Calculated properties

formula & symmetry & observed & functional & result \\
\hline
In₇AlP₈ & F-43m, no. 216 & - & HSE06 & bandgap calculated with spin–orbit coupling (SOC) 1.67 eV \\
As₂Se₃ & C2/m, no. 12 & As2Se3 (phase not stated): smallest direct gap 2.0 eV (single crystal, 300 K, optical absorption) & HSE06 & calculated direct gap Eg^dir 1.14 eV \\
Ge₃As₄ & Pnma, no. 62 & - & HSE06 & atomic volume 30 Å3/atom \\
Ag2HgSiTe4 & Pc & - & strained cells' levels (r2SCAN, without spin-orbit coupling) & hole deformation potential Ξh 2.8 eV \\